{"compound": "double perovskite strontium aluminum tantalate", "space_group": "Fm3̄m, #225", "system": "ε_[110] = +1%, uniaxial", "method": "r2SCAN", "volume [Å³/atom]": 11.9}
{"compound": "CdSnZn₂Te₄", "space_group": "C2/m, #12", "method": "MACE-MPA-0 (machine-learned potential)", "formation energy [eV/atom]": -0.26}